Calculated properties

- Hf4BN3 (Pm-3m): PBEsol (remark: without LO-TO splitting) highest Γ-point phonon frequency 625 cm⁻¹